{"compound": "aqueous-phase scission of the zirconium–oxygen bond in Zr(OH)₃-OZr(OH)₃ (a molecular model for ZrO₂) by the F⁻ ion", "system": "2 extra explicit H2O, [etchant] = 1 M, incoming ligand coordinates to the metal first", "method": "PBE0-D3(BJ)/SMD//B3LYP-D4", "remark": "this method missed its lab check; the metal has fewer neighbors than in many solids, so may react far more easily than its film; the metal may hold too few waters; ωB97M-V's barriers on metals are below measured ones; forms with a further bridge, which can be much lower, were left out", "effective activation Gibbs energy at 25 °C (maximum rise above the lowest preceding minimum, reactants included) [kJ mol⁻¹]": 46.0, "decadic logarithm of the Eyring–Polanyi rate per bond in s⁻¹ at 25 °C with etchant at 1 mol dm⁻³": 4.7}
{"compound": "the aqueous cleavage of the Ti-N bond of TiF3-NH2 (a cluster model of the oxidised surface of a nitride of Ti) by HCl", "system": "3 further explicit waters, etchant at 1 mol/L, its parts already together, a path on which the metal first binds the new group", "method": "r2SCAN-D4/SMD//B3LYP-D4", "remark": "this method missed its lab check; the metal has fewer neighbors than in many solids, so may react far more easily than its film; the metal may hold too few waters; ωB97M-V's barriers on metals are below measured ones", "effective activation Gibbs energy at 25 °C (maximum rise above the lowest preceding minimum, reactants included) [kJ mol⁻¹]": 59.1, "log10 of the per-bond transition state theory rate in s⁻¹ at 25 °C with 1 M preformed etchant complex": 2.4}